1. HfVO4 in P-421m, +1% biaxial strain in the (001) plane: PBE DOS within ~0.4 eV of E_F 0.364 states/eV per atom, spin polarization P close to the Fermi level 97.67 %, largest local spin magnetic moment μ_spin 1.015 Bohr magnetons
2. CoTa2O6 (cobalt(II) tantalate) in P4_2/mnm, uniaxially strained by +0.75% along [100]: PBEsol largest local spin magnetic moment μ_spin 2.549 Bohr magnetons, total energy per atom referenced to zero strain 0.222 meV per atom, uniaxial normal stress (compression negative) 0.952 GPa